Computed values

When the reaction 1/3 [CuI]3(g) + BH3(g) → Cu(s) + BH2I(g) + 1/2 H2(g) is calculated with ωB97M(2) with measured sublimation enthalpies (remark: the same calculation in ωB97M-V missed its lab check), the reaction enthalpy at 298 K is -0.09 eV.
We ran CCSD(T) with measured sublimation enthalpies on the reaction Ni(Me-amd)2(g) + SiH4(g) → Ni(s) + [CH3][N]1[SiH]2[N]([CH3])[C]12[CH3](g) + C2H6(g) + 2 CH2NH(g) (Me-amd: N,N'-dimethylacetamidinate) and found that its reaction enthalpy at 298 K is 0.72 eV.
When the reaction 31 Ni(EtCp)2(g) + 12 SiHCl3(g) + 167 H2(g) → Ni31Si12(s) + 217 C2H4(g) + 36 HCl(g) is calculated with ωB97M-V with measured sublimation enthalpies and rev-vdW-DF2's formation energy of the solid (remark: this method missed its lab check), the reaction enthalpy at 298 K is 50.28 eV.
When WF$_6$ + 3/2 (CH$_3$)$_3$CNH$_2$ → W + 9/8 CH$_3$C(CH$_2$)CH$_3$ + 3/2 HCN + 6 HF (W solid, all other species in the gas phase) is calculated with ωB97M-V with measured sublimation enthalpies (remark: this method missed its lab check), the reaction enthalpy at 298 K is 5.79 eV.
We ran ωB97M(2) with measured sublimation enthalpies on the balanced reaction Mo(PF$_3$)$_6$(g) + 2 N$_2$O(g) ⟶ Mo(s) + 2 N$_2$(g) + 4 PF$_3$(g) + 2 POF$_3$(g) (remark: the same calculation in ωB97M-V missed its lab check) and found that its reaction enthalpy at 298 K is -4.67 eV.
When the reaction Ir(EtCp)(chd)(g) + 7/2 N2H4(g) → Ir(s) + C6H6(g) + 7 HCN(g) + 9 H2(g) (chd: 1,3-cyclohexadiene) is calculated with ωB97M(2) with measured sublimation enthalpies (remark: the same calculation in ωB97M-V missed its lab check), the reaction enthalpy at 298 K is 6.04 eV.
When the reaction Co(Me-amd)2(g) + 21/10 (CH3)3CNH2(g) → Co(s) + 21/10 CH3C(CH2)NH2(g) + 14/5 CHCNH2(g) + 3/5 N2(g) + 9/2 CH4(g) (Me-amd: N,N'-dimethylacetamidinate) is calculated with ωB97M-V with measured sublimation enthalpies (remark: this method missed its lab check), the reaction enthalpy at 298 K is 5.17 eV.
When the reaction Pt(CH3)2(CO)2(g) + HCOOH(g) → Pt(s) + CO2(g) + 2 CO(g) + 2 CH4(g) is calculated with ωB97M(2) with measured sublimation enthalpies (remark: the same calculation in ωB97M-V missed its lab check), the reaction enthalpy at 298 K is -1.47 eV.
We ran ωB97M(2) with measured sublimation enthalpies and rev-vdW-DF2's formation energy of the solid on the reaction 5 AlH3(N(CH3)3)(g) + 2 NiCp(NO)(g) → Ni2Al3(s) + 2 AlCp(g) + 5 N(CH3)3(g) + 5/2 H2(g) + 2 NH3(g) + 2 H2O(g) (remark: the same calculation in ωB97M-V missed its lab check) and found that its reaction enthalpy at 298 K is -6.44 eV.
We ran ωB97M(2) with measured sublimation enthalpies and rev-vdW-DF2's formation energy of the solid on the reaction 5 Ti(N(CH3)2)2Cl2(g) + 11 Si2Cl6(g) → Ti5Si3(s) + 19 SiCl4(g) + 10 CH3NCH2(g) + 5 H2(g) (remark: the same calculation in ωB97M-V missed its lab check) and found that its reaction enthalpy at 298 K is 11.35 eV.
We ran CCSD(T) with measured sublimation enthalpies and rev-vdW-DF2's formation energy of the solid on the reaction Ni(CH2CHCH2)Cp(g) + 5/2 SiH2Cl2(g) → NiSi2(s) + CpH(g) + 1/2 SiCl2(g) + 3/2 C2H2(g) + H2(g) + 4 HCl(g) and found that its reaction enthalpy at 298 K is 5.20 eV.
We ran ωB97M-V with measured sublimation enthalpies and rev-vdW-DF2's formation energy of the solid on the reaction 1/2 [ScCl3]2(g) + 5/2 SiH2Cl2(g) → ScSi(s) + 3/2 SiHCl3(g) + 7/2 HCl(g) (remark: this method missed its lab check) and found that its reaction enthalpy at 298 K is 3.54 eV.
We ran ωB97M-V with measured sublimation enthalpies on the reaction Ru(hfac)2(CO)2(g) + 5/3 O3(g) → Ru(s) + 2 CF3CHO(g) + 3 CF2O(g) + CO2(g) + 4 CO(g) (hfac: hexafluoroacetylacetonate) (remark: this method missed its lab check) and found that its reaction enthalpy at 298 K is -10.00 eV.
When the reaction Rh(acac)(CO)2(g) + 3 HCOOH(g) → Rh(s) + 10 CO(g) + 13/2 H2(g) (acac: acetylacetonate) is calculated with ωB97M(2) with measured sublimation enthalpies (remark: the same calculation in ωB97M-V missed its lab check), the reaction enthalpy at 298 K is 7.34 eV.
When the reaction Ir(EtCp)(cod)(g) + AlH3(N(CH3)3)(g) → IrAl(s) + cyclo[C(CHCH3)CHCHCHCH](g) + N(CH3)3(g) + 4 C2H4(g) (cod: 1,5-cyclooctadiene) is calculated with CCSD(T) with measured sublimation enthalpies and rev-vdW-DF2's formation energy of the solid, the reaction enthalpy at 298 K is 0.92 eV.
We ran ωB97M-V with measured sublimation enthalpies and rev-vdW-DF2's formation energy of the solid on the reaction of 3 Ni(CO)$_4$ with one Al(CH$_3$)$_3$, both gaseous, to give solid Ni$_3$Al plus 12 CO and 3 CH$_3$ in the gas phase (remark: this method missed its lab check) and found that its reaction enthalpy at 298 K is 5.80 eV.